First-principles data

At the r2SCAN+rVV10 level, Li<sub>3</sub>N(10-10) [P6/mmm] grown on PdSe(100) [P4<sub>2</sub>/mbc] shows a work of interfacial separation of 1.12 J/m², a d<sub>min</sub> (film–substrate) of 2.02 Å and an interfacial dipole of -2.84 eV.
According to r2SCAN+rVV10, ScNbO<sub>4</sub>(110) [P2/c] grown on Si<sub>2</sub>N<sub>2</sub>O(110) [Cmc2<sub>1</sub>], lattice match 2 has a work of interfacial separation of 2.01 J/m², a d<sub>min</sub> (film–substrate) of 1.65 Å and an interfacial dipole of -1.14 eV.
According to r2SCAN+rVV10, In<sub>2</sub>S<sub>3</sub>(001) [I4<sub>1</sub>/amd] grown on SrTiO<sub>3</sub>(100) [Pm-3m] has a work of interfacial separation of 1.03 J/m², a d<sub>min</sub> (film–substrate) of 2.22 Å and an interfacial dipole of 2.96 eV.
According to r2SCAN+rVV10, RbH(110) [Fm-3m] grown on Ca<sub>3</sub>WO<sub>6</sub>(001) [P2<sub>1</sub>/c] has a work of interfacial separation of 0.888 J/m², a d<sub>min</sub> (film–substrate) of 1.87 Å and an interfacial dipole of -1.12 eV.
According to r2SCAN+rVV10, Sr<sub>2</sub>GeSe<sub>4</sub>(100) [Ama2] grown on Sb<sub>2</sub>Te<sub>3</sub>(0001) [R-3m] has a work of interfacial separation of 0.297 J/m², a d<sub>min</sub> (film–substrate) of 3.25 Å and an interfacial dipole of -0.361 eV.
At the r2SCAN+rVV10 level, Ir(001) on lithium niobate-type LiNbO<sub>3</sub>(11−20) (remark: this method failed a lab check: a work of adhesion's change between two substrates) shows a work of separation (WoS) of 1.62 J/m², an effective work of adhesion min(W<sub>sep</sub>, 2γ_metal) of 1.62 J/m² and a contact angle of 123 °.
At the r2SCAN+rVV10 level, SrO(100) [Fm-3m] grown on La<sub>2</sub>O<sub>3</sub>(01-11) [P-3m1], lattice match 2 shows a work of interfacial separation of 0.905 J/m², a d<sub>min</sub> (film–substrate) of 2.36 Å and an interfacial dipole of -0.843 eV.
At the r2SCAN+rVV10 level, CaO(100) [Fm-3m] grown on Ca<sub>4</sub>As<sub>2</sub>O(001) [I4/mmm] shows a work of interfacial separation of 0.603 J/m², a d<sub>min</sub> (film–substrate) of 2.40 Å and an interfacial dipole of -1.23 eV.
At the r2SCAN+rVV10 level, VFeSb(110) [F-43m] grown on ZrO<sub>2</sub>(100) [P4<sub>2</sub>/nmc], lattice match 2 shows a work of interfacial separation of 1.60 J/m², a d<sub>min</sub> (film–substrate) of 1.78 Å and an interfacial dipole of 1.13 eV.
At the r2SCAN+rVV10 level, BaTiO<sub>3</sub>(11-20) [R3m] grown on Ag<sub>2</sub>ZnSnS<sub>4</sub>(001) [I-42m] shows a work of interfacial separation of 0.497 J/m², a d<sub>min</sub> (film–substrate) of 2.23 Å and an interfacial dipole of -0.524 eV.
At the r2SCAN+rVV10 level, C2/m TaTe2(20-1) on Pm-3m HoMg(100) shows a work of interfacial separation of 2.01 J/m², a d<sub>min</sub> (film–substrate) of 2.96 Å and a contact potential difference Φ(TaTe<sub>2</sub>) − Φ(HoMg) of 1.94 eV.
At the r2SCAN+rVV10 level, SiS<sub>2</sub>(010) [Ibam] grown on SrHBr(001) [P4/nmm] shows a work of interfacial separation of 0.148 J/m², a d<sub>min</sub> (film–substrate) of 3.46 Å and an interfacial dipole of -0.102 eV.
At the r2SCAN+rVV10 level, Ba<sub>4</sub>Sb<sub>2</sub>O(001) [I4/mmm] grown on C(100) [Fd-3m] shows a work of interfacial separation of 1.53 J/m² and a d<sub>min</sub> (film–substrate) of 2.22 Å.
At the r2SCAN+rVV10 level, SnO<sub>2</sub>(100) [P4<sub>2</sub>/mnm] grown on Si(110) [Fd-3m], lattice match 2 shows a work of interfacial separation of 2.96 J/m², a d<sub>min</sub> (film–substrate) of 1.66 Å and an interfacial dipole of 0.641 eV.
According to r2SCAN+rVV10, AuSn(10-10) [P6<sub>3</sub>/mmc] grown on CaIn<sub>2</sub>P<sub>2</sub>(0001) [P6<sub>3</sub>/mmc] (remark: this method failed a lab check: work of separation) has a work of interfacial separation of 1.49 J/m².
According to r2SCAN+rVV10, NiAl(110) [Pm-3m] grown on GaAs(110) [F-43m] (remark: this method failed a lab check: work of separation) has a work of interfacial separation of 1.45 J/m².
At the r2SCAN+rVV10 level, Ba<sub>3</sub>As<sub>2</sub>O<sub>8</sub>(01-15) [R-3m] grown on BaO(100) [Fm-3m], lattice match 2 shows a work of interfacial separation of 0.566 J/m², a d<sub>min</sub> (film–substrate) of 2.49 Å and an interfacial dipole of 0.818 eV.
According to r2SCAN+rVV10, Ru(0001) on orthorhombic perovskite-type SrHfO<sub>3</sub>(001) (remark: this method failed a lab check: a work of adhesion's change between two substrates) has a work of separation (WoS) of 1.66 J/m², an effective work of adhesion min(W<sub>sep</sub>, 2γ_metal) of 1.66 J/m² and a contact angle of 119 °.
At the r2SCAN+rVV10 level, Cd(0001) on anti-rutile-type Ti<sub>2</sub>N(101) shows a work of separation (WoS) of 2.15 J/m², an effective work of adhesion min(W<sub>sep</sub>, 2γ_metal) of 0.919 J/m², a contact angle of 0 ° and an interfacial distance of 1.95 Å.
According to r2SCAN+rVV10, Fm-3m Cu(100) on Ama2 Sr2GeSe4(010) (remark: this method failed a lab check: work of separation) has a work of interfacial separation of 0.848 J/m².
According to r2SCAN+rVV10, NiSb<sub>2</sub>(010) [Pnnm] grown on Nb<sub>2</sub>Se<sub>9</sub>(010) [P-1] (remark: this method failed a lab check: work of separation) has a work of interfacial separation of 0.653 J/m².
According to r2SCAN+rVV10, GeAsSe(001) [Pnna] grown on CdTe(110) [F-43m] has a work of interfacial separation of 0.171 J/m², a d<sub>min</sub> (film–substrate) of 3.54 Å and an interfacial dipole of 0.0275 eV.
At the r2SCAN+rVV10 level, NbN(100) [Fm-3m] grown on Ru(10-10) [P6<sub>3</sub>/mmc] shows a work of interfacial separation of 3.79 J/m², a d<sub>min</sub> (film–substrate) of 2.24 Å and a contact potential difference Φ(NbN) − Φ(Ru) of -1.74 eV.
At the r2SCAN+rVV10 level, AlF<sub>3</sub>(10-14) [R-3c] grown on Si(110) [Fd-3m] shows a work of interfacial separation of 0.792 J/m², a d<sub>min</sub> (film–substrate) of 1.76 Å and an interfacial dipole of 1.26 eV.